DFT results

Crystal, Symmetry, Functional, Theoretical band gap E_g [eV]
LiPdGaF6, P-31c, r2SCAN meta-GGA, 2.57
radium platinum fluoride RaPtF6, "R-3m, no. 166", HSE06 hybrid DFT, 4.85